First-principles data

Task: estimate the DFT (r2SCAN) result for F11 Ga1 Nb2 (Ibam, #72).
Answer: electron DOS mass m_de 5.3 m₀, electron effective density of states (Nc) at 300 K 3e+20 per cm³, gap to the next-higher conduction band 0.00 eV, effective mass (holes) 2.9 m₀, DOS effective mass m*_DOS (holes) 3.2 m₀ and valence band effective density of states N_v at 300 K 1.4e+20 per cm³

Task: estimate the r2SCAN+rVV10 shifted to the HSE06 gap result for K4ZnP2S8 (P-1).
Answer: direct-transition absorption onset at α = 1 × 10⁴ cm⁻¹ 3.67 eV, calculated absorption onset energy minus bandgap 0.14 eV, direct-transition absorption onset at α = 10 × 10⁴ cm⁻¹ 4.67 eV, direct-transition absorption coefficient α(589 nm) 0.00 per μm and theoretical maximum power conversion efficiency of a 0.5 μm thick solar cell from direct absorption 0.6 %

Task: estimate the DFT (r2SCAN) result for B2 Co2 Sm1 (I4/mmm, #139).
Answer: d_NN(Co–B) 1.98 angstrom and d_NN(Sm–B) 2.96 angstrom

Task: estimate the r2SCAN+U result for Ca2 Co1 F6 (P2_1/c, #14).
Answer: C11 77.8 GPa, C12 46.6 GPa, C13 9.5 GPa, C22 96.9 GPa, C23 33.6 GPa and C33 51.5 GPa

Task: estimate the r2SCAN+SOC result for Ga1 In1 Mg1 Te4 (I-4, #82).
Answer: valence-band spin-orbit splitting Δ_SO 0.80 eV, valence-band spin splitting Δ_v 0.00 meV, valence-band spin-splitting coefficient α 0.18 eV Å, magnitude of the conduction-band spin splitting 0.00 meV and spin-splitting coefficient α_CB 0.14 eV Å

Q: What does hybrid DFT (HSE06) give for Am1 Bi2 I1 O4 (P4/mmm, #123)?
A: The calculated band gap E_g is 1.7 eV.

Q: What does DFT (r2SCAN) give for Ge5 Nd2 Pd3 (Ibam, #72)?
A: The formation energy per atom is -0.8 eV/atom.

Q: What does hybrid DFT (HSE06) give for Br4 Cr1 Tl2 (I4/mmm, #139)?
A: The calculated band gap E_g is 0.2 eV.

Q: What does DFT (r2SCAN) give for Ba3 Sn2 Zn4 (C2/m, #12)?
A: The resistivity–mean free path product along the worst axis is 77.4 ×10⁻¹⁶ Ω m² and the transport spin polarization is -4 %.

Q: What does r2SCAN+rVV10 shifted to the HSE06 gap give for C12H17NS (P2_1, #4)?
A: The refractive index at 589 nm at 23° to the c axis is 1.64, the refractive index along the b axis at 589 nm is 1.85 and the n(589 nm) at 36° from the a axis is 1.88.

Task: estimate the DFT (r2SCAN) result for H6 Ir1 Na3 (Pnma, #62).
Answer: calculated band gap E_g 3.7 eV

Task: estimate the DFT (r2SCAN) result for F1 Mo1 O4 Sc1 (C2/m, #12).
Answer: hole mass along the b-axis 3.4 m₀, valence-band hole effective mass at an angle of 4° to the reciprocal axis c* 3.6 m₀ and m_h* (4° from a) 16 m₀